Within r2SCAN, TlPbYF$_{6}$ (thallium lead yttrium fluoride) [No. 102] is found to have a volume of 20.3 Å³/atom.